Crystal & Space group & System & Functional & Remark & Result \\
\hline
the reaction Rh(CH3)(PF3)2* → Rh(PF3)2* + CH3* on Rh(111) & - & - & rev-vdW-DF2 & DFT didn't follow the whole path & Rh-C distance in the transition state (breaking bond) 2.25 Å; magnitude of the transition state's imaginary frequency (rigid slab) 194 cm-1; net Bader charge on the adsorbate in the transition state -0.12 e; zero-point correction to the forward barrier -0.06 eV \\
gaseous WCl4(NH2)⁻ & - & triplet, anion of: amidotetrachlorotungsten & ωB97X-D3(BJ) & - & zero-point energy 0.848 eV; lowest harmonic wavenumber 80 cm-1; highest harmonic wavenumber 3675 cm-1 \\
amorphous Al2O3 with 7.2 OH per nm² & - & MoOF4 adsorbed on a full inhibitor layer of acetylacetone (enol) (bound by Hacac + OH* → C5H7O2* + H2O; 3.6 per nm²), less one molecule per cell,, 1.11 nm² cell, gas at 10 Pa & transition-state theory on HSE06-D3(BJ)//r2SCAN+rVV10 & not checked against measurements; one patch of a glass that a learned potential made; the slab has a lower form; with estimated vibrations & log10 of the equilibrium fractional coverage by the intact molecule, ignoring reactions (400 °C) -5.7 \\
Au2TiAl & Fm-3m & r2SCAN structure & r2SCAN & the lattice has imaginary phonons at 295 K in one or more functionals & product ρλ of resistivity and mean free path (constant mean free path) 13.4 ×10⁻¹⁶ Ω m² \\
the gas-phase dissociative ionization e⁻ + SiMe(NH2)3 → SiMe(NH2)2 + NH2⁺ + 2 e⁻ & - & - & r2SCAN-D4//ωB97X-D3(BJ) & not checked against measurements & thermochemical threshold energy at 0 K 15.54 eV \\
rutile TiO2 with 1 Ba for Ti and 2 Ta for Ti in 16 formula units & - & lowest arrangement found, stress-free, space group P1, the ideal rutile cell's axes a ≤ b, single domain at 0 K and fixed strain & PBEsol & the same calculation in r2SCAN+rVV10 missed its lab check; the rutile cell is partly reconstructed; the rutile cell can't hold a distortion that may lower it; the cell is polar, so this may be a frozen ferroelectric's response; undoped rutile TiO2 comes out much too soft & permittivity between fields of ±1 MV/cm (along c) 154; polarization induced by 1 MV/cm (along c, in the stiffer sense) 12.96 μC/cm²; energy density stored at 1 MV/cm (along c, in the stiffer sense) 6.16 J/cm³; polarization induced by 1 MV/cm (along c, in the softer sense) 14.17 μC/cm²; energy density stored at 1 MV/cm (along c, in the softer sense) 7.05 J/cm³ \\
WOI$_2$* on W(110) & - & - & rev-vdW-DF2 & this method missed its lab check; some starts fell apart, so it may be short-lived & adsorption energy (negative if bound) -6.17 eV; formation energy (against W(s), HI(g), H2O(g) and H2(g)) -4.66 eV \\
Si-terminated C49-TiSi$_2$(021) slab (cell edges a < c < b) with adsorbed SiBr$_3$N(CH$_3$)$_2$ & - & - & optB88-vdW//rev-vdW-DF2 & the same calculation in rev-vdW-DF2 missed its lab check & adsorption energy (negative if bound) -0.88 eV; formation energy (against CH4(g), NH3(g), SiH4(g), HBr(g) and H2(g)) -1.95 eV \\
process ZnCl$_2$(AsH$_3$)(g) + e⁻ → ZnCl(AsH$_3$)(g) + Cl⁺(g) + 2e⁻ & - & - & PBE0-D3(BJ)//ωB97X-D3(BJ) & not checked against measurements & thermochemical threshold energy at 0 K 17.42 eV \\
bare (111)-oriented Cu$_2$O surface & - & ordered monolayer of the carboxylic acid C11H5F17O2 (R-COOH → RCOO* + H*, R = 1H,1H,2H,2H-perfluorodecyl, H* on a surface anion), 1.61 molecules per nm², 1 per cell & rev-vdW-DF2 & a non-stoichiometric surface may be more stable; protons moved, so the layer isn't quite the equation's product; includes a rearrangement of the surface; the reference surface relaxed to a lower form & number of gauche bonds in the tails 0 per cell; mean number of bonds to the surface 1 per molecule; bond length from the molecule's O to the surface's Cu 1.87 Å \\
gaseous SiH3SiH & - & name: silylsilylene & ωB97M-V//ωB97X-D3(BJ) & - & vertical ionization energy 8.79 eV; adiabatic ionization energy 8.25 eV \\
glassy InGaZnO$_4$ & - & O atom (bonded to 3 In and 1 Zn; to 2 In, 1 Ga and 1 Zn without the defect; 2.34 Å from the defect) at an O vacancy (charge +2; the missing O was bonded to 2 In and 1 Zn; nearest metals In at 2.0 Å, In at 2.1 Å, Zn at 2.8 Å, Zn at 3.5 Å and Ga at 3.6 Å) & HSE06 on r2SCAN geometries & such values missed their lab check; a learned potential made the glass; includes a lasting rearrangement of the glass; the sign means little, as η is near 1 & quadrupole coupling C_Q of ¹⁷O -5.67 MHz \\
Pca2₁ ZrO$_2$ with 6.25% Y on cation sites, compensated by vacancies on 1.56% of O sites & - & clamped to the polar phase's (111) plane at +2% biaxial strain, in its own lowest orientation, one quasi-random Zr30Y2O63 cell & r2SCAN & not checked against measurements & shortest edge of the pseudocubic cell 5.131 Å; middle edge of the pseudocubic cell 5.156 Å; longest edge of the pseudocubic cell 5.336 Å \\
amorphous InGaZnO_x (In/Ga/Zn molar ratio 3/1/2) & - & O vacancy holding one H (charge 0; as H on metal; the missing O was bonded to 2 In, 1 Ga and 1 Zn; nearest metals Zn at 1.9 Å, Ga at 2.0 Å, In at 2.1 Å, In at 2.2 Å and Ga at 3.7 Å) & LAK on r2SCAN geometries & not checked against measurements; a learned potential made the glass; it may ionize in a larger cell; this form is never the stable one in HSE06 & standard deviation of the whole ESR pattern from In, Ga and H hyperfine splittings 669.1 mT; standard deviation of the whole ESR pattern from In, Ga and H hyperfine splittings (without the nucleus that adds most) 36.4 mT; participation ratio of the spin (as a share of a cell of about 170 atoms) 0.035 \\
N vacancy near the interface of SiO$_2$ on polar GaN surfaces & - & 1.3 Å into the GaN from interface 1, the Ga face, (0001), of GaN against SiO2, at a site bonded to 4 Ga & TASK & one site in one model; one charge is only metastable; the same calculation in HSE06 missed its lab check & transition level above valence band of GaN (-2/-3) 3.75 eV \\
gaseous VCl3(SH)⁻ & - & triplet, anion of: trichloro(sulfanyl)vanadium & ωB97X-D3(BJ) & - & Hirshfeld charge on the V atom 0.20 e; Hirshfeld charge on each Cl atom -0.31 e; Hirshfeld charge on the sulfanyl ligand -0.26 e; Hirshfeld spin population on the V atom 1.83; Hirshfeld spin population on each Cl atom 0.04; Hirshfeld spin population on the sulfanyl ligand 0.03 \\